Calculated properties

With r2SCAN+rVV10, we obtain for orthorhombic Pca2_1 HfO2:Si with Si on 6.25% of cation sites and the dopants put into adjacent cation planes in turn, the planes normal to the polar phase's c axis (cell and ions relaxed to zero stress, Hf30Si2O64 cell, single-domain state, 1 along the long axis, 3 along P measured from the fluorite phase) (remark: not checked against measurements) an elastic stiffness C44 of 86 GPa, an elastic stiffness C55 of 59 GPa and an elastic stiffness C66 of 109 GPa.

Calculations on HfO2 in the polar orthorhombic (Pca2₁) phase with anion-site N (3.12%) and compensating vacancies on 1.56% of the O sites (0% biaxially strained single-domain (111) film, Hf32O61N2 cell, axes 1 and 3 along the long axis and the fluorite-referenced polarization, respectively) with GGA-PBEsol (remark: not checked against measurements) yield an elastic stiffness C44 of 86 GPa, an elastic stiffness C55 of 87 GPa and an elastic stiffness C66 of 123 GPa.

Calculations on Ce-substituted Pca2₁ ZrO2, 9.38% of cation sites (no applied stress, random alloy modelled by one Zr29Ce3O64 SQS, single-domain, axis convention: 1 the longest axis, 3 parallel to P on the fluorite-referenced branch) with HSE06 (remark: not checked against measurements) yield an elastic stiffness C44 of 84 GPa, an elastic stiffness C55 of 73 GPa and an elastic stiffness C66 of 110 GPa.

With LDA, we obtain for cation-codoped polar orthorhombic Hf0.5Zr0.5O2 containing Ga (9.38% of cation sites) and V (9.38% of cation sites) (no applied stress, random alloy modelled by one Hf13Zr13Ga3V3O64 SQS, single-domain, axis convention: 1 the longest axis, 3 parallel to P on the fluorite-referenced branch) (remark: not checked against measurements) an elastic stiffness C44 of 69 GPa, an elastic stiffness C55 of 48 GPa and an elastic stiffness C66 of 87 GPa.

Calculations on polar orthorhombic (Pca21) Hf0.5Zr0.5O2 ((101) film at 0% biaxial strain, one quasi-random Hf16Zr16O64 cell, single domain, axis 1 the long one and 3 along the polarization as counted from fluorite) with GGA-PBEsol (remark: not checked against measurements) yield an elastic stiffness C44 of 87 GPa, an elastic stiffness C55 of 89 GPa and an elastic stiffness C66 of 128 GPa.

With HSE06, we obtain for polar orthorhombic (Pca21) Hf0.5Zr0.5O2 with Al on 6.25% of the cation sites, compensating vacancies on 1.56% of the O sites and uncompensated vacancies on 3.12% of the O sites (stress-free, one quasi-random Hf15Zr15Al2O61 cell, single domain, axis 1 the long one and 3 along the polarization as counted from fluorite) (remark: not checked against measurements) an elastic stiffness C44 of 75 GPa, an elastic stiffness C55 of 52 GPa and an elastic stiffness C66 of 104 GPa.

With GGA-PBEsol, we obtain for Pca2₁ ZrO2 with 6.25% Sc on cation sites, compensated by vacancies on 1.56% of O sites ((111) film, 0% biaxial strain, Zr30Sc2O63 SQS cell, single domain, axis 1 = long axis, axis 3 ∥ P (fluorite reference)) (remark: not checked against measurements) an elastic stiffness C44 of 75 GPa, an elastic stiffness C55 of 77 GPa and an elastic stiffness C66 of 110 GPa.

With r2SCAN+rVV10, we obtain for Pca2₁ HfO2 ((101) thin film under -1% epitaxial strain, equal biaxial, single-domain, Cartesian 1 along the longest lattice vector, 3 along +P with fluorite as the zero of polarization) (remark: not checked against measurements) an elastic stiffness C44 of 103 GPa, an elastic stiffness C55 of 105 GPa and an elastic stiffness C66 of 150 GPa.

Calculations on Ti-substituted Pca2₁ HfO2, 6.25% of cation sites ((001) film, -2% biaxial strain, Hf30Ti2O64 SQS cell, single domain, axis 1 = long axis, axis 3 ∥ P (fluorite reference)) with r2SCAN+rVV10 (remark: not checked against measurements) yield an elastic stiffness C44 of 101 GPa, an elastic stiffness C55 of 109 GPa and an elastic stiffness C66 of 159 GPa.

Calculations on polar orthorhombic (Pca21) Hf0.75Zr0.25O2 with Sc on 6.25% of the cation sites and compensating vacancies on 1.56% of the O sites (stress-free, one quasi-random Hf23Zr7Sc2O63 cell, single domain, axis 1 the long one and 3 along the polarization as counted from fluorite) with LDA (remark: not checked against measurements) yield an elastic stiffness C44 of 87 GPa, an elastic stiffness C55 of 92 GPa and an elastic stiffness C66 of 128 GPa.

With r2SCAN+rVV10, we obtain for Pca2₁ ZrO2 with 3.12% Zn on cation sites, compensated by vacancies on 1.56% of O sites ((001) film, -2% biaxial strain, Zr31ZnO63 SQS cell, single domain, axis 1 = long axis, axis 3 ∥ P (fluorite reference)) (remark: not checked against measurements) an elastic stiffness C44 of 83 GPa, an elastic stiffness C55 of 89 GPa and an elastic stiffness C66 of 132 GPa.

Calculations on Ce-substituted Pca2₁ Hf0.5Zr0.5O2, 18.8% of cation sites (no applied stress, random alloy modelled by one Hf13Zr13Ce6O64 SQS, single-domain, axis convention: 1 the longest axis, 3 parallel to P on the fluorite-referenced branch) with r²SCAN (remark: not checked against measurements) yield an elastic stiffness C44 of 80 GPa, an elastic stiffness C55 of 70 GPa and an elastic stiffness C66 of 103 GPa.

Calculations on Pca2₁ Hf0.5Zr0.5O2 with 3.12% Ca on cation sites, compensated by vacancies on 1.56% of O sites ((001) film, +2% biaxial strain, Zr16Hf15CaO63 SQS cell, single domain, axis 1 = long axis, axis 3 ∥ P (fluorite reference)) with GGA-PBEsol (remark: not checked against measurements) yield an elastic stiffness C44 of 77 GPa, an elastic stiffness C55 of 63 GPa and an elastic stiffness C66 of 94 GPa.

Calculations on Pca2₁ HfO2 with 9.38% Cd on cation sites, compensated by vacancies on 4.69% of O sites (no applied stress, random alloy modelled by one Hf29Cd3O61 SQS, single-domain, axis convention: 1 the longest axis, 3 parallel to P on the fluorite-referenced branch) with GGA-PBEsol (remark: not checked against measurements) yield an elastic stiffness C44 of 72 GPa, an elastic stiffness C55 of 64 GPa and an elastic stiffness C66 of 94 GPa.

With r2SCAN+rVV10, we obtain for polar orthorhombic (Pca2_1) HfO2, Al on 6.25% of cation sites, Si on 3.12% of cation sites, compensating O vacancies on 1.56% of O sites (no applied stress, random alloy modelled by one Hf29Al2SiO63 SQS, single-domain, axis convention: 1 the longest axis, 3 parallel to P on the fluorite-referenced branch) (remark: not checked against measurements) an elastic stiffness C44 of 77 GPa, an elastic stiffness C55 of 21 GPa and an elastic stiffness C66 of 94 GPa.

Calculations on polar orthorhombic (Pca2_1) HfO2, Gd on 12.5% of cation sites, Ge on 6.25% of cation sites, compensating O vacancies on 3.12% of O sites (no applied stress, random alloy modelled by one Hf26Gd4Ge2O62 SQS, single-domain, axis convention: 1 the longest axis, 3 parallel to P on the fluorite-referenced branch) with GGA-PBEsol (remark: not checked against measurements) yield an elastic stiffness C44 of 63 GPa, an elastic stiffness C55 of 55 GPa and an elastic stiffness C66 of 88 GPa.

With LDA, we obtain for Pca2₁ ZrO2 with 6.25% Ga on cation sites, compensated by vacancies on 1.56% of O sites ((111) film, 0% biaxial strain, Zr30Ga2O63 SQS cell, single domain, axis 1 = long axis, axis 3 ∥ P (fluorite reference)) (remark: not checked against measurements) an elastic stiffness C44 of 69 GPa, an elastic stiffness C55 of 64 GPa and an elastic stiffness C66 of 103 GPa.

With r2SCAN+rVV10, we obtain for polar orthorhombic (Pca21) Hf0.5Zr0.5O2 with Sc on 12.5% of the cation sites and compensating vacancies on 3.12% of the O sites ((111) film at 0% biaxial strain, one quasi-random Hf14Zr14Sc4O62 cell, single domain, axis 1 the long one and 3 along the polarization as counted from fluorite) (remark: not checked against measurements) an elastic stiffness C44 of 66 GPa, an elastic stiffness C55 of 58 GPa and an elastic stiffness C66 of 89 GPa.

Calculations on polar orthorhombic Hf0.5Zr0.5O2 containing Sn on 6.25% of cation sites and uncompensated V_O on 1.56% of O sites (no applied stress, random alloy modelled by one Hf15Zr15Sn2O63 SQS, single-domain, axis convention: 1 the longest axis, 3 parallel to P on the fluorite-referenced branch) with r2SCAN+rVV10 (remark: not checked against measurements) yield an elastic stiffness C44 of 87 GPa, an elastic stiffness C55 of 85 GPa and an elastic stiffness C66 of 121 GPa.

With r2SCAN+rVV10, we obtain for Pca2₁ Hf0.5Zr0.5O2 with 6.25% Gd on cation sites, compensated by vacancies on 1.56% of O sites ((001) film, -3% biaxial strain, Hf15Zr15Gd2O63 SQS cell, single domain, axis 1 = long axis, axis 3 ∥ P (fluorite reference)) (remark: not checked against measurements) an elastic stiffness C44 of 90 GPa, an elastic stiffness C55 of 95 GPa and an elastic stiffness C66 of 141 GPa.

With GGA-PBEsol, we obtain for Pca2₁ ZrO2 with 3.12% Mg on cation sites, compensated by vacancies on 1.56% of O sites ((001) film, -2% biaxial strain, Zr31MgO63 SQS cell, single domain, axis 1 = long axis, axis 3 ∥ P (fluorite reference)) (remark: not checked against measurements) an elastic stiffness C44 of 78 GPa, an elastic stiffness C55 of 86 GPa and an elastic stiffness C66 of 126 GPa.

With r2SCAN+rVV10, we obtain for Pca2₁ Hf0.5Zr0.5O2 with 18.8% Yb on cation sites, compensated by vacancies on 4.69% of O sites (no applied stress, random alloy modelled by one Hf13Zr13Yb6O61 SQS, single-domain, axis convention: 1 the longest axis, 3 parallel to P on the fluorite-referenced branch) (remark: not checked against measurements; the polar phase is strongly distorted) an elastic stiffness C44 of 71 GPa, an elastic stiffness C55 of 62 GPa and an elastic stiffness C66 of 88 GPa.

Calculations on polar orthorhombic (Pca21) Hf0.5Zr0.5O2 with Lu on 6.25% of the cation sites and compensating vacancies on 1.56% of the O sites ((001) film at +2% biaxial strain, one quasi-random Hf15Zr15Lu2O63 cell, single domain, axis 1 the long one and 3 along the polarization as counted from fluorite) with LDA (remark: not checked against measurements) yield an elastic stiffness C44 of 82 GPa, an elastic stiffness C55 of 76 GPa and an elastic stiffness C66 of 106 GPa.

With GGA-PBEsol, we obtain for Al-doped ferroelectric orthorhombic ZrO2 (Pca2_1, 12.5% of cation sites) with charge-compensating vacancies on 3.12% of the O sites and the dopants successively filling adjacent cation planes perpendicular to the a axis (cell and ions relaxed to zero stress, Zr28Al4O62 cell, single-domain state, 1 along the long axis, 3 along P measured from the fluorite phase) (remark: not checked against measurements; the polar phase is strongly distorted) an elastic stiffness C44 of 62 GPa, an elastic stiffness C55 of 42 GPa and an elastic stiffness C66 of 78 GPa.

Calculations on Pca2₁ Hf0.5Zr0.5O2 with 3.12% Sr on cation sites, compensated by vacancies on 1.56% of O sites ((001) film, -3% biaxial strain, Zr16Hf15SrO63 SQS cell, single domain, axis 1 = long axis, axis 3 ∥ P (fluorite reference)) with r²SCAN (remark: not checked against measurements) yield an elastic stiffness C44 of 93 GPa, an elastic stiffness C55 of 97 GPa and an elastic stiffness C66 of 140 GPa.

Calculations on polar orthorhombic (space group No. 29) ZrO2 with La on 6.25% of cation sites, compensating V_O on 1.56% and uncompensated V_O on 1.56% of O sites (no applied stress, random alloy modelled by one Zr30La2O62 SQS, single-domain, axis convention: 1 the longest axis, 3 parallel to P on the fluorite-referenced branch) with r2SCAN+rVV10 (remark: not checked against measurements; the gap is narrow, which makes responses unsure) yield an elastic stiffness C44 of 83 GPa, an elastic stiffness C55 of 77 GPa and an elastic stiffness C66 of 106 GPa.

With r2SCAN+rVV10, we obtain for Pca2₁ ZrO2 with 6.25% Fe on cation sites, compensated by vacancies on 1.56% of O sites (no applied stress, random alloy modelled by one Zr30Fe2O63 SQS, single-domain, axis convention: 1 the longest axis, 3 parallel to P on the fluorite-referenced branch) (remark: not checked against measurements) an elastic stiffness C44 of 75 GPa, an elastic stiffness C55 of 72 GPa and an elastic stiffness C66 of 107 GPa.

Calculations on Pca2₁ HfO2 with 6.25% In on cation sites, compensated by vacancies on 1.56% of O sites ((001) film, 0% biaxial strain, Hf30In2O63 SQS cell, single domain, axis 1 = long axis, axis 3 ∥ P (fluorite reference)) with GGA-PBEsol (remark: not checked against measurements) yield an elastic stiffness C44 of 85 GPa, an elastic stiffness C55 of 83 GPa and an elastic stiffness C66 of 118 GPa.

Calculations on Pca2₁ ZrO2 with 3.12% Ca on cation sites, compensated by vacancies on 1.56% of O sites ((001) film, +1% biaxial strain, Zr31CaO63 SQS cell, single domain, axis 1 = long axis, axis 3 ∥ P (fluorite reference)) with r²SCAN (remark: not checked against measurements) yield an elastic stiffness C44 of 78 GPa, an elastic stiffness C55 of 66 GPa and an elastic stiffness C66 of 98 GPa.

With LDA, we obtain for Pca2₁ HfO2 with 3.12% Ba on cation sites, compensated by vacancies on 1.56% of O sites ((001) film, 0% biaxial strain, Hf31BaO63 SQS cell, single domain, axis 1 = long axis, axis 3 ∥ P (fluorite reference)) (remark: not checked against measurements) an elastic stiffness C44 of 93 GPa, an elastic stiffness C55 of 94 GPa and an elastic stiffness C66 of 129 GPa.

Calculations on polar orthorhombic (Pca21) Hf0.5Zr0.5O2 with Y on 6.25% of the cation sites and compensating vacancies on 1.56% of the O sites ((111) film at -1% biaxial strain, one quasi-random Hf15Zr15Y2O63 cell, single domain, axis 1 the long one and 3 along the polarization as counted from fluorite) with r²SCAN (remark: not checked against measurements) yield an elastic stiffness C44 of 86 GPa, an elastic stiffness C55 of 82 GPa and an elastic stiffness C66 of 118 GPa.

Calculations on Pca2₁ HfO2 with 6.25% Gd on cation sites, compensated by vacancies on 1.56% of O sites ((111) film, +1% biaxial strain, Hf30Gd2O63 SQS cell, single domain, axis 1 = long axis, axis 3 ∥ P (fluorite reference)) with GGA-PBEsol (remark: not checked against measurements) yield an elastic stiffness C44 of 82 GPa, an elastic stiffness C55 of 71 GPa and an elastic stiffness C66 of 109 GPa.